MACE-MPA-0 (machine-learned potential) run on Hf3TaPt8 in Immm (remark: doubtful: the cell and its end members may not have kept one structure) finished: mixing enthalpy with respect to I4/mmm HfPt2 and I4/mmm TaPt2 = -0.941 meV/atom